{"compound": "HfN2", "space_group": "Pa-3", "method": "DFT-r2SCAN", "calculated band gap Eg [eV]": 1.56}
{"compound": "AgNTeTh", "space_group": "P4/nmm, #129", "method": "DFT-r2SCAN", "B0 [GPa]": 76}